First-principles data

1. rhombohedral PbTiO3 [R3m]: PBEsol calculated direct band gap 2.482 eV
2. GeSc4Te7 [P-3m1]: PBEsol calculated direct band gap 1.018 eV
3. SnPtS4 [P-3m1]: HSE03 calculated direct band gap 1.768 eV
4. InAlN2 [P3m1]: GW (G₀W₀@PBEsol) calculated direct band gap 1.805 eV [observed: Al0.5In0.5N (alloy, wurtzite, P63mc): optical gap = 2.56 eV (film, sputtered on sapphire, degenerate n-type 10^20-10^21 cm-3, Burstein-Moss shifted)]